Computed values

Formula  Symmetry  Case  Method  Remark  Result
P diffusion along the coincidence interface of Rh(111) with β-Si3N4(0001)  -  matched at 25:3 surface cells, rotated by 30°, Si3N4 strained by 2% and 2%  DFT (PBEsol)  the same calculation in r2SCAN missed its lab check; an idealized interface  Em of the P–vacancy complex on Rh sites, ∥ [-101] 2.15 eV; Em of the P–vacancy complex on Rh sites, ∥ [1-21] 2.15 eV; migration energy of the P interstitial or interstitialcy along [-101] 1.01 eV; migration energy of the P interstitial or interstitialcy along [1-21] 1.01 eV
the reaction Al(CH3CH(CH2)CH3)Cl2* → Al(CH3CH(CH2)CH3)Cl* + Cl* on Al-terminated Ni2Al3(10-11)  -  -  RPBE//rev-vdW-DF2  this method puts whole depositions too far uphill  ΔE of reaction with adsorbates at infinite separation 0.12 eV
a-In–Ga–Zn–O with cation ratio In:Ga:Zn = 2:3:1  -  O atom (bonded to 2 Ga and 1 Zn; 2.88 Å from the defect) at an O vacancy (charge +2; the missing O was bonded to 1 In and 2 Ga; nearest metals In at 1.9 Å, Ga at 2.5 Å, Ga at 2.6 Å, Ga at 3.0 Å and Ga at 3.3 Å)  DFT (r2SCAN)  not checked against measurements; a learned potential made the glass; without the cell's charged background, about 0.2 eV higher per unit of positive charge; with the core hole its sign may differ  ΔEB(O 1s, initial state) with respect to the pristine-film O average 0.02 eV; initial-state O 1s core-level binding energy shift relative to the same atom in the defect-free structure 0.06 eV
H-terminated Si(100)-(2×1) with one H per dimer atom  -  reaction Si-H* + InCp → Si-In* + CpH (ligand exchange on a hydrogen-ended surface), simulation cell of area 1.18 nm²  transition-state theory on RPBE//r²SCAN+rVV10  not checked against measurements  base-10 logarithm of the forward reaction rate (s⁻¹ per vacant site) for the gaseous reactant at 1 Torr and 100 °C -19.8; base-10 logarithm of the forward reaction rate (s⁻¹ per vacant site) for the gaseous reactant at 1 Torr and 200 °C -15.1; base-10 logarithm of the forward reaction rate (s⁻¹ per vacant site) for the gaseous reactant at 1 Torr and 300 °C -12.1; base-10 logarithm of the forward reaction rate (s⁻¹ per vacant site) for the gaseous reactant at 1 Torr and 400 °C -9.9
non-crystalline Ga-Zn oxide of metal composition Ga:Zn = 5:1  -  O atom (neighbours Ga at 1.87 Å (which has 4 O), Ga at 1.88 Å (4 O), Zn at 1.93 Å (4 O); 2.53 Å from the defect) at an O vacancy (charge 0; the missing O was bonded to 2 Ga and 1 Zn; nearest metals Ga at 1.6 Å, Ga at 1.6 Å, Zn at 2.3 Å, Ga at 2.9 Å and Ga at 3.2 Å)  DFT (r2SCAN)  such values missed their lab check; a learned potential made the glass  ¹⁷O NMR quadrupolar coupling parameter C_Q 5.67 MHz; EFG tensor asymmetry 0.37
non-crystalline In-Ga oxide of metal composition In:Ga = 1:1  -  In atom (bonded to 6 O; 3.56 Å from the defect) at interstitial H (charge -1; as a hydroxyl; nearest metals Ga at 2.3 Å, Ga at 2.5 Å, In at 2.5 Å, In at 3.2 Å and In at 3.2 Å)  DFT (r2SCAN)  not checked against measurements; a learned potential made the glass; metals trap two of the electrons, and in HSE06 such forms are almost never as stable as charge +1; includes a lasting rearrangement of the glass; without the cell's charged background, about 0.2 eV higher per unit of positive charge; with the core hole its sign may differ  ΔEB(In 1s, initial state) with respect to the pristine-film In average -0.02 eV; initial-state In 1s core-level binding energy shift relative to the same atom in the defect-free structure 0.16 eV
beta-Ga2O3  -  Mg–In defect pair (Mg_Ga–In_Ga), charge +1, spin 1, on the Ga site with 6 O at a mean 2.00 Å and the Ga site with 6 O at a mean 2.00 Å, about C1 symmetry, nucleus: In with 6 O at 2.07 to 2.20 Å, part of the defect, 3.66 Å from the atom with the most spin  r²SCAN on HSE06 geometries  -  NQCC of ¹¹⁵In 112 MHz; spin density integrated over the atom's Voronoi cell 0.000 electrons
GaP (110) surface, no adsorbates  -  etch step (*F)(*PF)GaF2 → the surface without it + GaF3(g) (GaF3 leaving; once the site has reacted with 3 F2), cell area 1.25 nm²  RPBE//r²SCAN+rVV10  not checked against measurements  overall reaction energy to the desorbed products 0.83 eV; reaction energy of the product desorption step 0.91 eV
thermal ALD of Mo5Si3 on Si-terminated Mo5Si3(110) from Mo(N(CH3)2)4, then SiH3Cl  -  doses: 10 Pa for 2 s then 100 Pa for 10 s, with 5 s purges  a mean-field microkinetic model on RPBE//rev-vdW-DF2 (worse than guessing on published processes)  this model missed its lab check; growth from the precursor alone may be false; the model has no sink for the precursor's carbon, so any that stays limits growth; saturation is unsure, as dense layers rebuild the surface; no growth of Mo5Si3; that may be false, as this functional puts deposition too far uphill  net Mo deposition per ALD cycle at 100 °C 0.00 atoms/nm²; net Si deposition per ALD cycle at 100 °C 0.00 atoms/nm²; net Mo deposition per ALD cycle at 200 °C 0.00 atoms/nm²; net Si deposition per ALD cycle at 200 °C 0.00 atoms/nm²; net Mo deposition per ALD cycle at 300 °C 0.00 atoms/nm²; net Si deposition per ALD cycle at 300 °C 0.00 atoms/nm²
H-transfer step from adsorbed CH3CH2CHC to the Ir(100) surface, CH3CH2CHC* → CH3CHCHC* + H*  -  -  harmonic transition-state theory on rev-vdW-DF2  this method missed its lab check on barriers  log10(kf/s⁻¹) at 200 °C 6.9; log10(kf/s⁻¹) at 300 °C 7.9; log10(kf/s⁻¹) at 400 °C 8.6; log10(k_rev/s⁻¹) at 300 °C, per site at unit coverages 4.2
GaF3(01-12) with a single extra GaF3 formula unit  -  ligand transfer F* + SiCl4 → Cl* + SiFCl3, which hands Cl to the added Ga atom (originally bonded to 6 F), cell area 2.01 nm²  RPBE//r²SCAN+rVV10  not checked against measurements; includes a rearrangement after desorption; the product has a lower form  reaction energy of the product desorption step -1.38 eV
hydroxylated monoclinic ZrO2(-111) (bridging OH density 4.5 nm⁻²)  -  band of the Hf-O stretch of O bonded to Hf and three Zr (mixed with the Zr-O stretch of O bonded to Hf and three Zr; Hf-O stretch of OH bonded to Hf and two Zr; one mode per cell) at the reacting site after the step O-HfCl3* + H2O → O-HfCl2(OH)* + HCl (earlier: HfCl4 binds at O-H and loses Cl as HCl), simulation cell of 1.3 nm²  r²SCAN+rVV10  such values missed their lab check in r2SCAN+rVV10; the product may have lower forms; less sure, as it couples to atoms that were held  harmonic vibrational frequency 501 cm^-1; harmonic frequency with H replaced by D 501 cm^-1
monoclinic BiSbTe3  P2/m, monoclinic  Bi-site Rh (Rh_Bi), ordered alloy, under the most favorable growth conditions for the defect, Δμ_Rh = -1.4 eV and Δμ_Bi = -0.61 eV relative to the elemental phases  r²SCAN+rVV10 with HSE06 band edges  an unsure finite-size correction; not checked against measurements  defect formation energy ΔHD,q (q = 0, EF = EV) 1.06 eV; E_form (EF at midgap) 1.06 eV
the aqueous cleavage of the Si-H bond of SiH(SiH3)2-H (a cluster model of silicon) by HF  -  4 further explicit waters, etchant at 1 mol/L, associative path  PBE0-D3(BJ)/SMD//B3LYP-D4  this method missed its lab check  Gibbs energy of activation at 25 °C taken as the largest increase from the reactants or any preceding minimum 83.0 kJ/mol; log10 k (Eyring, per bond, k in s⁻¹, 25 °C, 1 M etchant) -1.7
2H-MoS2  -  Se–Re defect pair (Se_S–Re_Mo), 2H polytype, at the measured lattice, charge -1, atom: Mo with 5 S at 2.38 to 2.44 Å and 1 Se at 2.56 Å, 2.6 Å from the defect  r²SCAN ΔSCF  such values missed their lab check, which had only other elements  ΔEB(Mo 3d) relative to the perfect crystal -0.84 eV; initial-state Mo 3d binding-energy shift with respect to the pristine crystal -0.68 eV; final-state term of the Mo 3d CLS (referenced to the defect-free bulk) -0.16 eV
monoclinic HfO2  -  W–Si defect pair (W_Hf–Si_Hf), net magnetization 1 μB (q = +1), 2 μB (q = 0), metastable geometry for q = +1  DD-r²SCAN  the carrier changes its orbital on the way; the host also self-traps holes; such barriers missed their lab check, and real ones can be far lower  Marcus hole-capture barrier, q = 0 1.91 eV